At the DFT (PBEsol) level, rhombohedral Ga$_{2}$InScO$_{6}$ in R3, #146 shows an electron band mass of 0.29 m_e.
As measured, unstrained WO3 (P21/c) has an electron mass of 0.9 m_e (298 K, approximate value). At the DFT (PBEsol) level, monoclinic WO$_{3}$ in P2$_{1}$/c, #14 (-1% biaxial strain parallel to (001)) (remark: doubtful) shows an electron band mass of 0.43 m_e.
At the DFT (PBE) level, rhombohedral GaScO$_{3}$ in R32, #155 shows an electron band mass of 0.45 m_e.
At the DFT (PBEsol) level, Cs2Pb2Cl3Br3 in P-4m2 (+2% biaxial strain in the (001) plane, other dimensions held) shows an electron band mass of 0.24 m_e.